Simulation summary

BaPb₂C₂O₆F₂ (R-3m) was studied in HSE, where its calculated band gap equals 5.42 eV.
Within HSE, a (100) film of ScAuAg (about 9 Å thick, with Cu for the outermost Ag) is found to have a calculated band gap of 0.00 eV.
Within HISS, a (100) slab of Na₂ZnSiSe₄ (I-4) (13.3 Å film) is found to have a calculated band gap of 3.66 eV.
Within HSEsol, the (110) surface of Y2ZrAs3 (I4/mmm) (8.4 Å film) is found to have a calculated band gap of 0.00 eV.